Computed values

According to r²SCAN, a neutral Oᵢ center in orthorhombic Sr₄Ga₃Ge in No. 25 (32-atom cell) has an electronic density of states near the Fermi level (within about 0.4 eV) of 0.541 states/eV per atom.

At the HSE level, Sb substituting for Bi in La5Cu2Bi in I4/mcm (1 in 4) shows a substitutional energy of -0.44 eV.

At the r²SCAN level, epsilon-Au₃In shows an electronic density of states near the Fermi level (within about 0.2 eV) of 0.292 states/eV per atom.

At the GGA-PBEsol level, the orthorhombic Fe₄Co₃PtNi₂(010) surface in No. 38 (7.2 Å film) shows a vacuum work function of 4.81 eV.

According to GGA-PBEsol, orthorhombic WTi₃O₈ in No. 71 has an electronic density of states near the Fermi level (within about 0.4 eV) of 0.518 states/eV per atom, a degree of spin polarisation around EF of 12.95 % and a highest spin magnetic moment among all atomic sites of 0.200 μ_B.

According to GGA-PBEsol, tetragonal YMn₂Ga₄ in No. 139 has a polycrystalline transverse sound velocity of 2.804 km/s and a Debye temperature from elastic constants of 373.9 K.

According to HSE, an Au_Si center in hexagonal WSi₂ in No. 180 (1 in 18) has a calculated HOMO-LUMO energy gap ΔEHL of 0.000 eV.

At the r²SCAN level, tetragonal YNbSi in No. 129 shows an electronic density of states near the Fermi level (within about 0.4 eV) of 0.756 states/eV per atom.

At the r2SCAN+rVV10 level, the (11-20) surface of SrRhO6I in P312 (10.4 Å film) shows a surface energy per unit area of 1.33 J m-2.

At the OFR2 level, Bi substituting for Mn in MnAl12 in Im-3 (1 in 4) shows an electronic density of states near the Fermi level (within about 0.4 eV) of 0.383 states/eV per atom.

According to GGA-PBEsol, the orthorhombic Fe₂CoPt₃(010) surface in No. 65 (5.7 Å film) has an electronic density of states near the Fermi level (within about 0.2 eV) of 1.098 states/eV per atom, a degree of spin polarisation around EF of -50.48 % and a highest spin magnetic moment among all atomic sites of 3.205 μ_B.

According to HISS, the monoclinic K₃BAs₂(110) surface in No. 15 (12.6 Å film) has a calculated lowest direct bandgap of 2.102 eV.

At the GGA-PBEsol level, the monoclinic Li₂Ba₂ZrS₅(010) surface in No. 12 (4.0 Å film) shows a conduction band minimum below the vacuum level of 2.89 eV.

According to GGA-PBEsol, an Au_Ni center (site 3 of 3) in monoclinic CoPt₂Ni in No. 8 (1 in 12) (remark: doubtful: it relaxed to a cell whose proportions differ from the given one's by over 8%) has an electronic density of states near the Fermi level (within about 0.4 eV) of 1.261 states/eV per atom, a degree of spin polarisation around EF of -45.32 %, a net spin magnetic moment per cell of 38.74 μ_B and a highest spin magnetic moment among all atomic sites of 1.947 μ_B.

According to r²SCAN, a Bi_Cu center in a sheet of Cu₂CrSe₄ (1 in 8) has a distance between the outermost atomic planes of 2.949 angstrom, a ⟨dNN⟩ (dopant site, 4-fold coordination) of 2.742 angstrom and a ΔA_atom/A_atom of 9.162 %.

According to r²SCAN, triclinic Cs₄Au₂Cu₂TeSe₂S in No. 1 has an electron effective mass of 0.38 m_e.

At the M06-SX level, a P_S center (site 3 of 5) in monoclinic Mg₃Cd₃S₅Te in No. 8 (1 in 15) shows a highest spin magnetic moment among all atomic sites of 0.289 μ_B.

According to rev-vdW-DF2, a Br_S center in hexagonal WSSe in No. 187 (1 in 8) has a substitutional energy of 1.88 eV.

According to LDA, a Mg_Ni center in B2 NiAl in No. 221 (1 in 16) has an electronic density of states near the Fermi level (within about 0.4 eV) of 0.411 states/eV per atom.

At the SOGGA level, a neutral v_Ag center in orthorhombic Mo₃Ag in No. 65 (36-atom cell) shows an electronic density of states near the Fermi level (within about 0.4 eV) of 0.727 states/eV per atom.

According to GGA-PBEsol, a neutral Y_V center in tetragonal YV₂Pd₉ in No. 123 (24-atom cell) has an electronic density of states near the Fermi level (within about 0.4 eV) of 0.618 states/eV per atom and a highest spin magnetic moment among all atomic sites of 1.054 μ_B.

At the OFR2 level, orthorhombic Ba₂CuO₄ in No. 69 shows an electronic density of states near the Fermi level (within about 0.4 eV) of 0.633 states/eV per atom.

At the rVV10 level, a neutral Va_S center (next to 2 Nb and 1 V) in orthorhombic NbWV₂S₈ in No. 25 (24-atom cell) shows a mean radial displacement of the defect's first coordination shell (positive outward) of 0.163 angstrom and a largest host-atom relaxation distance of 0.445 angstrom.

At the GGA-PBEsol level, Sr2CN2F2 in P-3m1 shows a Hill-averaged shear modulus GH of 17.14 GPa, a Hill-averaged Young's modulus of 47.35 GPa, an elastic stiffness constant C11 of 97.99 GPa, an elastic stiffness constant C12 of 42.56 GPa and an elastic stiffness constant C13 of 50.30 GPa.